Calculated properties

Crystal  Space group  Case  Functional  Remark  Result
perovskite SrTiO3 with 1 Ca for Sr in 8 formula units  -  stress-free, space group P-4m2, pseudocubic axes a ≤ b ≤ c, single domain at 0 K and fixed strain  LDA  the same calculation in r2SCAN+rVV10 missed its lab check; functionals disagree on whether it's polar; omits the quantum motion that keeps real SrTiO3 non-polar  smallest principal component of the static permittivity tensor 345; second-largest eigenvalue of the total (electronic + ionic) dielectric tensor 1000; largest principal static dielectric constant 1000
an isolated pair of neutral Si and Ag atoms  -  lowest electronic state found, head-on collision, by centre-of-mass energy  scalar-relativistic MP2  not checked against measurements; less sure, as one determinant describes the pair poorly  closest-approach distance at 300 eV 0.779 Å
cubic TiSrO3  -  Ru substitutional on Sr  HSE06  a charge may not be stable; a further charge may be stable  lower limit of the stable charge states -2 e
sphalerite-structure Al0.67Sc0.33N:La (16.7 at.% of cations)  -  cell and ions relaxed to zero stress, single Al24Sc16La8N48 SQS cell  HSE06 on r²SCAN+rVV10 geometries  this method missed its lab check  theoretical VBM–CBM gap (counting any defect levels) 3.28 eV
α-quartz SiO2  P3221  Be on Si's site, charge -1, spin 1/2, about C1 symmetry, nucleus: O with 2 Si at 1.62 Å, 2.66 Å from the atom with the most spin  HSE06  -  Fermi contact hyperfine coupling a_iso of ¹⁷O -7.72 MHz; anisotropic ¹⁷O hyperfine coupling constant b (A∥ = a + 2b) -2.01 MHz; quadrupolar coupling constant χ of oxygen-17 -5.57 MHz; asymmetry parameter of the electric-field-gradient (EFG) tensor 0.21; ∫(ρ↑ − ρ↓) dV over the atom's Voronoi cell 0.011 electrons; PAW-sphere s spin population of the atom 0.001 electrons
OH-covered amorphous HfO2 (6.7 nm⁻²)  -  etch step HF(g) → F (on 1 Hf) + H (on 1 O) (HF splitting its H-F bond, starting over Hf and O), lateral cell area of 1.19 nm²  rev-vdW-DF2//r²SCAN+rVV10  not checked against measurements; one patch of a glass that a learned potential made  E_a from the adsorbed state 0.25 eV; energy of the TS referenced to the separated reactants -0.57 eV; activation barrier in the reverse direction 0.32 eV
amorphous In-Ga-Zn oxide (In:Ga:Zn = 1:4:1)  -  Ga atom (bonded to 4 O at 1.81 to 1.89 Å) (the lower in coupling of 2 such), defect-free, quenched sample 2  HSE06 on r²SCAN geometries  such values missed their lab check; a learned potential made the glass  ⁷¹Ga quadrupole coupling constant (C_Q) -14.4 MHz
0.25 ML O(fcc)/Ir(111)-(2×2)  -  Br atom (bonded to Br) of intact adsorbed Br2, θ = 0.98 nm⁻²  r²SCAN ΔSCF on r²SCAN+rVV10 geometries  at best metastable, as a reacted form is lower  binding energy of the Br 3d5/2 photoemission line (zero at the Fermi level, calibrated using one measured line) 66.73 eV
elementary step cyclo[CH(O)CH2CH2CHCHCH2CH2CH]* → 1,5-COD* + O* over Cu(111)  -  cod: 1,5-cyclooctadiene  harmonic transition-state theory on r²SCAN+rVV10//rev-vdW-DF2  the same calculation in rev-vdW-DF2 missed its lab check on barriers  base-10 logarithm of the forward reaction rate constant in s⁻¹ at 200 °C 5.8; base-10 logarithm of the forward reaction rate constant in s⁻¹ at 300 °C 7.2; base-10 logarithm of the forward reaction rate constant in s⁻¹ at 400 °C 8.1; log10 of the reverse rate constant in s⁻¹ at 300 °C, per site at unit coverages 5.0
amorphous InGaZnO4 of low density (4.75 g/cm³)  -  O atom (bonded to 1 In and 2 Ga; 3.93 Å from the defect) at interstitial H (charge -1; as a hydroxyl; nearest metals Ga at 2.4 Å, In at 2.5 Å, Zn at 2.7 Å, In at 2.9 Å and In at 3.0 Å)  LAK on r²SCAN geometries  such values missed their lab check; a learned potential made the glass; metals trap two of the electrons, and in HSE06 such forms are almost never as stable as charge +1  ¹⁷O quadrupolar coupling constant C_Q 4.95 MHz
cassiterite (SnO2)  -  vanadium substitutional on Sn  HSE06  this method missed its lab check on levels  zero-phonon energy for electron capture at a centre of charge +1 1.79 eV; reorganisation energy λ for electron capture by a centre of charge +1 0.82 eV; average phonon energy for electron capture in charge state +1 79 meV; Huang–Rhys factor S (lower bound, electron capture, q = +1) 10.3; classical barrier for nonradiative electron capture in the +1 charge state 0.29 eV; vertical emission energy for radiative electron capture by the +1 state 0.97 eV
Cl at the Ir(111)/α-quartz SiO2(0001) coincidence interface with O-terminated SiO2  -  areal solute density 1/0.83 nm⁻², commensurate 13:4 surface cells, θ = 13.9°, ε(SiO2) = -0.4%, -0.4%  r2SCAN  this method missed its lab check; an idealized interface, with no sites tried inside the SiO2; the partner has distorted; the fracture surfaces are metastable; the bare oxygen-rich face may have a lower form  ΔW_sep per solute atom (Rice-Wang), solute on the Ir fracture surface, negative for embrittlement -1.96 eV; Δ(2γ_int), solute on the Ir fracture surface -0.38 J/m2